Computed values

According to rigid-ion Morse (force field), Ba5SrZrO8 [Immm] has a G_VRH of 32.55 GPa, an E_Hill of 82.47 GPa, a highest Gamma-point phonon wavenumber of the calculated cell of 652.7 1/cm, an energy of mixing ΔE_mix (reference states: Sr6ZrO8 and Ba6ZrO8, both in space group Fm-3m) of 7.414 meV per atom, a νH of 0.267 and an isotropic aggregate VP of 4.370 km/s. At the vdW-DF-cx level, V3Se2 [I4/mmm, No. 139] (remark: doubtful: it includes the strain energy of another functional's geometry) shows an E_form of -0.54 eV atom⁻¹. At the r2SCAN level, ZrMoS2Te2 [P-6m2, No. 187] (remark: doubtful: it includes the strain energy of another functional's geometry) shows an E_form of -0.96 eV atom⁻¹. According to optB86b-vdW, CsGaTe2 [C2/c, No. 15] (fixed CsGaSe2 cell) has a theoretical direct gap Eg,dir of 1.227 eV. According to DD-r2SCANH, NaTaN2 [I-42d, No. 122] has a theoretical band-gap energy of 4.20 eV. According to LDA, Ba4SiGeO8 [Pmn21, No. 31] (remark: doubtful: it includes the strain energy of another functional's geometry) has an E_form of -3.09 eV atom⁻¹. At the HSE06 level, lutetium nickel borocarbide [I4/mmm, No. 139] shows a density of states within about 0.2 eV of the Fermi energy of 0.383 states/eV per atom. At the r2SCAN level, InNiSn [P4/nmm, No. 129] shows a resistivity ρ at 300 K of 16.1 μΩ cm. According to DD-RSH-CAM, HgCd3SSe3 [Cm, No. 8] has a theoretical band-gap energy of 1.36 eV. At the PET-OMat-S (machine-learned potential) level, TiCoCuGa [F-43m] (at 4 GPa) shows a lowest Γ-point phonon frequency excluding acoustic modes (imaginary reported as negative) of 134.3 1/cm. At the r2SCAN level, Gd2Ni2GeSi [P-6m2, No. 187] shows an E_form of -0.74 eV atom⁻¹. According to r2SCAN+rVV10, Sc3HfZr2Ni6 [C2/m, No. 12] (biaxially strained by +2% in the (001) plane) has a cell volume per atom of 16.0 Å^3/atom. At the PET-OMAD-S+D3(BJ) (machine-learned potential) level, tristrontium aluminate [I4/mmm, No. 139] (biaxially strained by -0.8% in the (001) plane) shows a cell volume per atom of 12.3 Å^3/atom. At the r2SCAN level, Cs2HgPbS4 [C2, No. 5] shows a lowest Γ-point phonon frequency excluding acoustic modes (imaginary reported as negative) of 32.88 1/cm, a one-third of the trace of the high-frequency dielectric tensor of 5.161 and a mean long-wavelength refractive index of 2.272. At the HSE12s level, aluminium niobate [I41md, No. 109] shows a theoretical direct gap Eg,dir of 4.057 eV, an orientationally averaged effective hole mass (harmonic average) of 1.615 m₀, a G_VRH of 130.0 GPa, an E_Hill of 331.1 GPa, a C11 of 471.5 GPa and a C12 of 48.17 GPa. According to PBE0, AuAgCl6 [P312] (+1.12% shear strain between [0001] and [1-100]) has a theoretical band-gap energy of 1.48 eV. According to PBEsol, RaBaSrSe3 [C2/m, No. 12] (remark: doubtful: it relaxed to a cell whose proportions differ from the given one's by over 8%) has an isotropic aggregate VP of 3.584 km/s, a S-wave velocity of the polycrystalline material of 2.046 km/s and a Debye temperature derived from elastic moduli of 208.2 K. At the HSE06+D3(BJ) level, ScBiO2I2 [P4mm] shows a bulk modulus B0 of 46 GPa. At the r2SCAN level, Ga2SbS4 [I4/m, No. 87] (biaxially strained by +2.4% in the (001) plane) shows a cell volume per atom of 25.0 Å^3/atom. At the LDA level, MgZr2Au3 [P4/mmm] shows a density of states within about 0.2 eV of the Fermi energy of 0.792 states/eV per atom. At the LDA level, MgCd2Zn3O6 [R3] shows a theoretical direct gap Eg,dir of 0.646 eV. According to GW (G₀W₀@r2SCAN), BeCu2GeSe4 [I-4, No. 82] has a theoretical band-gap energy of 1.15 eV. At the r2SCAN+D3(BJ) level, Ti5SnIn2O2 [I4/mmm, No. 139] shows an E_form of -1.08 eV atom⁻¹. At the HSE06 level, Li2Ba2PAs [P-6m2, No. 187] shows a theoretical band-gap energy of 1.61 eV. According to MACE-MPA-0 (machine-learned potential), Ru2TiMoSi4 [Pm, No. 6] has a bulk modulus B0 of 179 GPa. According to WC, W3As4 [I4/mmm, No. 139] has a density of states within about 0.2 eV of the Fermi energy of 0.557 states/eV per atom. According to HSE06, InAl3P2As2 [Amm2, No. 38] has a theoretical direct gap Eg,dir of 1.939 eV. At the SOGGA level, MnGa [P213, No. 198] (under an applied pressure of 15 GPa) shows a cell volume per atom of 11.8 Å^3/atom. At the r2SCAN level, CaCd2GeSi [I4mm] shows a density of 5.468 g/cc, a mean distance to the closest neighbouring atom of 2.716 Å, a length of lattice vector a of 4.414 Å, a cell parameter along the c axis of 11.40 Å and an average nearest-neighbor distance at the 4-coordinate Cd site of 2.754 Å. According to r2SCAN, ScPd5P [P4/mmm, No. 123] has a density of states within about 0.2 eV of the Fermi energy of 0.251 states/eV per atom. According to r2SCAN, V6NiPt [Pm-3] has a density of states within about 0.2 eV of the Fermi energy of 1.298 states/eV per atom. At the r2SCAN level, Hf2ZnGa3 [R-3m] shows a resistivity ρ at 300 K of 20.1 μΩ cm.